We ran PBEsol on the anatase polymorph of TiO2 with substitution of 1 Ti by Nd and 1 O by F in every 8 formula units (space group Cm, lowest-energy configuration sampled, fully relaxed at zero pressure) (remark: not checked against measurements) and found that its lowest non-acoustic phonon frequency at the gamma point (24-atom cell, LO-TO splitting omitted) is 27 cm-1 and its highest optical phonon frequency at q = 0 (24-atom cell, no non-analytical correction) is 814 cm-1.
When perovskite SrTiO3 with 1 Al for Ti and 1 Ta for Ti in 4 formula units (lowest arrangement found, stress-free, space group P4/m) is calculated with PBEsol (remark: not checked against measurements), the lowest non-acoustic phonon frequency at the gamma point (20-atom cell, LO-TO splitting omitted) is 67 cm-1 and the highest optical phonon frequency at q = 0 (20-atom cell, no non-analytical correction) is 854 cm-1.
When Sr3Ti2O7:K,Ta (RP structure, 2 K_Sr and 2 Ta_Ti per 2 f.u.) (space group C2, fully optimized lattice, most stable atomic arrangement found) is calculated with PBEsol (remark: not checked against measurements), the lowest non-acoustic phonon frequency at the gamma point (24-atom cell, LO-TO splitting omitted) is 29 cm-1 and the highest optical phonon frequency at q = 0 (24-atom cell, no non-analytical correction) is 854 cm-1.
We ran PBEsol on rutile TiO2 with 1 Zr for Ti in 8 formula units ((110) film at 0% biaxial strain, space group C2/m) (remark: not checked against measurements; for one orientation of the dopants) and found that its lowest non-acoustic phonon frequency at the gamma point (24-atom cell, LO-TO splitting omitted) is 36 cm-1 and its highest optical phonon frequency at q = 0 (24-atom cell, no non-analytical correction) is 800 cm-1.
When anatase TiO2 with 1 Sr for Ti and 2 Ta for Ti in 16 formula units (lowest arrangement found, stress-free, space group C2) is calculated with PBEsol (remark: not checked against measurements), the lowest non-acoustic phonon frequency at the gamma point (48-atom cell, LO-TO splitting omitted) is 50 cm-1 and the highest optical phonon frequency at q = 0 (48-atom cell, no non-analytical correction) is 934 cm-1.
When perovskite SrTiO3 with 5 Zr for Ti in 8 formula units (one quasi-random cell, stress-free, space group P1) is calculated with PBEsol (remark: not checked against measurements), the lowest non-acoustic phonon frequency at the gamma point (40-atom cell, LO-TO splitting omitted) is 53 cm-1 and the highest optical phonon frequency at q = 0 (40-atom cell, no non-analytical correction) is 799 cm-1.
We ran PBEsol on a rutile cell of 8 TiO2 formula units with substitution of 1 B for Ti and 1 F for O (space group P1, fully optimized lattice, most stable atomic arrangement found) (remark: not checked against measurements) and found that its lowest non-acoustic phonon frequency at the gamma point (24-atom cell, LO-TO splitting omitted) is 65 cm-1 and its highest optical phonon frequency at q = 0 (24-atom cell, no non-analytical correction) is 1200 cm-1.
We ran PBEsol on rutile TiO2 with 2 Dy_Ti and 1 V_O per 16-f.u. cell (space group P1, fully optimized lattice, most stable atomic arrangement found) (remark: not checked against measurements; the rutile cell is partly reconstructed; the rutile cell can't hold a distortion that may lower it) and found that its lowest non-acoustic phonon frequency at the gamma point (47-atom cell, LO-TO splitting omitted) is 43 cm-1 and its highest optical phonon frequency at q = 0 (47-atom cell, no non-analytical correction) is 831 cm-1.
We ran PBEsol on a perovskite cell of 4 SrTiO3 units with 1 of its strontium atoms replaced by barium ((111) film clamped to the lattice of SrRuO3, space group Pm) (remark: not checked against measurements; for one orientation of the dopants) and found that its lowest non-acoustic phonon frequency at the gamma point (20-atom cell, LO-TO splitting omitted) is 40 cm-1 and its highest optical phonon frequency at q = 0 (20-atom cell, no non-analytical correction) is 820 cm-1.
When a perovskite cell of 8 BaTiO3 units with 1 of its titanium atoms replaced by tin (sp. gr. R3m, zero applied stress) is calculated with PBEsol (remark: not checked against measurements), the lowest non-acoustic phonon frequency at the gamma point (40-atom cell, LO-TO splitting omitted) is 96 cm-1 and the highest optical phonon frequency at q = 0 (40-atom cell, no non-analytical correction) is 768 cm-1.
When the perovskite phase of BaTiO3 (R3m film in (110) orientation, strained 0% along both in-plane directions) is calculated with PBEsol (remark: not checked against measurements), the lowest non-acoustic phonon frequency at the gamma point (20-atom cell, LO-TO splitting omitted) is 100 cm-1 and the highest optical phonon frequency at q = 0 (20-atom cell, no non-analytical correction) is 767 cm-1.
When perovskite SrHfO3:Y,Nb (1 Y_Hf + 1 Nb_Hf per 8 f.u.) (minimum-energy configuration among those examined, no residual stress, sp. gr. P-1) is calculated with PBEsol (remark: not checked against measurements), the lowest non-acoustic phonon frequency at the gamma point (40-atom cell, LO-TO splitting omitted) is 60 cm-1 and the highest optical phonon frequency at q = 0 (40-atom cell, no non-analytical correction) is 801 cm-1.
We ran PBEsol on perovskite CaTiO3 with 1 Si for Ti in 8 formula units (stress-free, space group P-1) (remark: not checked against measurements) and found that its lowest non-acoustic phonon frequency at the gamma point (40-atom cell, LO-TO splitting omitted) is 61 cm-1 and its highest optical phonon frequency at q = 0 (40-atom cell, no non-analytical correction) is 815 cm-1.
When the anatase polymorph of TiO2 with substitution of 2 Ti by In and 2 O by F in every 8 formula units (minimum-energy configuration among those examined, no residual stress, sp. gr. P-421m) is calculated with PBEsol (remark: not checked against measurements), the lowest non-acoustic phonon frequency at the gamma point (24-atom cell, LO-TO splitting omitted) is 59 cm-1 and the highest optical phonon frequency at q = 0 (24-atom cell, no non-analytical correction) is 820 cm-1.
When a perovskite cell of 4 SrTiO3 units with 1 of its titanium atoms replaced by hafnium (P1 phase, (110) film, biaxial strain of 0%) is calculated with PBEsol (remark: not checked against measurements; for one orientation of the dopants), the lowest non-acoustic phonon frequency at the gamma point (20-atom cell, LO-TO splitting omitted) is 32 cm-1 and the highest optical phonon frequency at q = 0 (20-atom cell, no non-analytical correction) is 833 cm-1.
We ran PBEsol on TiO2 in the rutile structure with Pb on 1 of the Ti sites and H on 2 of the interstitial sites in 8 formula units (space group Cm, lowest-energy configuration sampled, fully relaxed at zero pressure) (remark: not checked against measurements) and found that its lowest non-acoustic phonon frequency at the gamma point (26-atom cell, LO-TO splitting omitted) is 50 cm-1 and its highest optical phonon frequency at q = 0 (26-atom cell, no non-analytical correction) is 3486 cm-1.
We ran PBEsol on TiO2 (anatase, 8 f.u. cell, 4 Ce in place of Ti) (P21, one SQS, σij = 0) (remark: not checked against measurements; the anatase cell is probably only metastable; the anatase cell is partly reconstructed) and found that its lowest non-acoustic phonon frequency at the gamma point (24-atom cell, LO-TO splitting omitted) is 39 cm-1 and its highest optical phonon frequency at q = 0 (24-atom cell, no non-analytical correction) is 825 cm-1.
We ran PBEsol on rutile TiO2 with 2 N_O + 1 V_O per 8 f.u. (most stable configuration found, fully relaxed cell, orthorhombic Imm2) (remark: not checked against measurements) and found that its lowest non-acoustic phonon frequency at the gamma point (23-atom cell, LO-TO splitting omitted) is 67 cm-1 and its highest optical phonon frequency at q = 0 (23-atom cell, no non-analytical correction) is 845 cm-1.
When a perovskite cell of 4 SrTiO3 units with 1 of its titanium atoms replaced by zirconium (P1 phase, (111) film, biaxial strain of -2%) is calculated with PBEsol (remark: not checked against measurements; for one orientation of the dopants), the lowest non-acoustic phonon frequency at the gamma point (20-atom cell, LO-TO splitting omitted) is 53 cm-1 and the highest optical phonon frequency at q = 0 (20-atom cell, no non-analytical correction) is 839 cm-1.
We ran PBEsol on the perovskite phase of SrTiO3 (epitaxial (111) film at 0% misfit strain, monoclinic Cc) (remark: not checked against measurements; its symmetry isn't settled) and found that its lowest non-acoustic phonon frequency at the gamma point (20-atom cell, LO-TO splitting omitted) is 23 cm-1 and its highest optical phonon frequency at q = 0 (20-atom cell, no non-analytical correction) is 823 cm-1.
We ran PBEsol on Lu-doped, O-deficient anatase TiO2 (2 Lu_Ti + 1 V_O in 8 f.u.) (space group P1, fully optimized lattice, most stable atomic arrangement found) (remark: not checked against measurements; the anatase cell is probably only metastable; the anatase cell is partly reconstructed) and found that its lowest non-acoustic phonon frequency at the gamma point (23-atom cell, LO-TO splitting omitted) is 63 cm-1 and its highest optical phonon frequency at q = 0 (23-atom cell, no non-analytical correction) is 927 cm-1.
We ran PBEsol on a periodic anatase TiO2/HfO2 (001) heterostructure (alternating 3 and 1 cation planes, zero stress, space group C2) (remark: not checked against measurements) and found that its lowest non-acoustic phonon frequency at the gamma point (24-atom cell, LO-TO splitting omitted) is 41 cm-1 and its highest optical phonon frequency at q = 0 (24-atom cell, no non-analytical correction) is 875 cm-1.
We ran PBEsol on a perovskite cell of 8 CaTiO3 units with 7 of its titanium atoms replaced by tin (stress-free P-1 structure, one SQS configuration) (remark: not checked against measurements) and found that its lowest non-acoustic phonon frequency at the gamma point (40-atom cell, LO-TO splitting omitted) is 84 cm-1 and its highest optical phonon frequency at q = 0 (40-atom cell, no non-analytical correction) is 707 cm-1.
We ran PBEsol on perovskite SrTiO3 with 4 Ca for Sr in 8 formula units (one quasi-random cell, (001) film clamped to the lattice of SrVO3, space group Pm) (remark: not checked against measurements; for one orientation of the dopants) and found that its lowest non-acoustic phonon frequency at the gamma point (40-atom cell, LO-TO splitting omitted) is 38 cm-1 and its highest optical phonon frequency at q = 0 (40-atom cell, no non-analytical correction) is 829 cm-1.
We ran PBEsol on the anatase polymorph of TiO2 with substitution of 1 Ti by Zn and 2 O by F in every 8 formula units (minimum-energy configuration among those examined, no residual stress, sp. gr. P-42m) (remark: not checked against measurements) and found that its lowest non-acoustic phonon frequency at the gamma point (24-atom cell, LO-TO splitting omitted) is 63 cm-1 and its highest optical phonon frequency at q = 0 (24-atom cell, no non-analytical correction) is 851 cm-1.
We ran PBEsol on rutile TiO2 with 1 Ca for Ti and 2 F for O in 8 formula units (lowest arrangement found, stress-free, space group P1) (remark: not checked against measurements) and found that its lowest non-acoustic phonon frequency at the gamma point (24-atom cell, LO-TO splitting omitted) is 79 cm-1 and its highest optical phonon frequency at q = 0 (24-atom cell, no non-analytical correction) is 803 cm-1.
We ran PBEsol on the perovskite phase of KTaO3 ((001) film at 0% biaxial strain, space group Pm-3m) (remark: not checked against measurements) and found that its lowest non-acoustic phonon frequency at the gamma point (20-atom cell, LO-TO splitting omitted) is 56 cm-1 and its highest optical phonon frequency at q = 0 (20-atom cell, no non-analytical correction) is 920 cm-1.
We ran PBEsol on Si-doped rutile TiO2 (1 Si replacing Ti in 8 formula units) ((110)-oriented film, in-plane lattice constants fixed to those of MoO2, space group Cm (No. 8)) (remark: not checked against measurements; for one orientation of the dopants) and found that its lowest non-acoustic phonon frequency at the gamma point (24-atom cell, LO-TO splitting omitted) is 25 cm-1 and its highest optical phonon frequency at q = 0 (24-atom cell, no non-analytical correction) is 826 cm-1.
We ran PBEsol on rocksalt MgO with 4 Mg replaced by Be in a supercell of 16 formula units (P1, one SQS, σij = 0) (remark: not checked against measurements) and found that its lowest non-acoustic phonon frequency at the gamma point (32-atom cell, LO-TO splitting omitted) is 168 cm-1 and its highest optical phonon frequency at q = 0 (32-atom cell, no non-analytical correction) is 946 cm-1.
When anatase TiO2 with 1 Ga for Ti and 1 P for Ti in 8 formula units (lowest arrangement found, stress-free, space group P1) is calculated with PBEsol (remark: not checked against measurements), the lowest non-acoustic phonon frequency at the gamma point (24-atom cell, LO-TO splitting omitted) is 46 cm-1 and the highest optical phonon frequency at q = 0 (24-atom cell, no non-analytical correction) is 1056 cm-1.
We ran PBEsol on anatase-type TiO2 containing 1 interstitial Li and 1 Ti-site La for every 8 formula units (space group P1, fully optimized lattice, most stable atomic arrangement found) (remark: not checked against measurements) and found that its lowest non-acoustic phonon frequency at the gamma point (25-atom cell, LO-TO splitting omitted) is 55 cm-1 and its highest optical phonon frequency at q = 0 (25-atom cell, no non-analytical correction) is 845 cm-1.
We ran PBEsol on rutile TiO2 with 1 Mg_Ti and 1 V_O per 8-f.u. cell (coherent epitaxial (110) film on SnO2, most stable of the arrangements tested, P1 structure) (remark: not checked against measurements; for one orientation of the dopants) and found that its lowest non-acoustic phonon frequency at the gamma point (23-atom cell, LO-TO splitting omitted) is 54 cm-1 and its highest optical phonon frequency at q = 0 (23-atom cell, no non-analytical correction) is 818 cm-1.